Crystal & Symmetry & System & Method & Remark & Result \\
\hline
barium strontium tantalum oxide Ba$_2$SrTa$_2$O$_8$ & R$\bar{3}$m & - & r2SCAN & - & CBM effective mass 0.44 mₑ \\
CuInI4 & C2/m & - & HSE06 & - & calculated energy band gap 0.62 eV \\
magnesium niobium oxide Mg$_3$Nb$_2$O$_8$ & C2/m & - & HSE06 & - & calculated energy band gap 5.92 eV \\
ZnIr2Ge & Fm-3m & - & PBEsol+SOC & - & calculated energy band gap 0.00 eV \\
LaTiNO$_2$ & I2$_1$2$_1$2$_1$ & - & PBEsol & doubtful & direction-averaged hole mass m$_h$ (harmonic mean) 0.857 mₑ \\
SiCl$_3$ & R$\bar{3}$ & -2.4% (0001) biaxial strain & HSE12 & - & calculated energy band gap 6.77 eV \\
PbGe$_7$SeTe$_7$ & Cm & under uniaxial strain of -1.5% in the [100] direction & r2SCAN & - & largest Pb–ligand distance in the first coordination shell 3.372 Å; ⟨ε$_⊥$⟩ 0.275 % \\
Al$_5$NAs$_2$Sb$_2$ & Cm & - & r2SCAN & - & lattice constant a 6.867 Å; lattice parameter b 4.096 Å; cell length c 16.55 Å; density 3.908 g/cm3; mean nearest-neighbor separation 2.312 Å; interaxial angle β in the conventional cell 98.13 deg \\